First-principles data

| Crystal | Space group | System | Theory | ¹¹⁵In nuclear quadrupole coupling constant [MHz] | Voronoi spin population of the atom [electrons] |
|---|---|---|---|---|---|
| ZnGaInO4 | P2/m | Zn-site Li adjacent to O-site N, Ga and Zn ordered in rows, charge -1, spin 1/2, on the O site with 2 Ga and 2 Zn at a mean 2.03 Å, about Cs symmetry, nucleus: In with 6 O at 2.15 to 2.22 Å, 3.14 Å from the atom with the most spin | PBEsol on HSE06 geometries | 146 | 0.000 |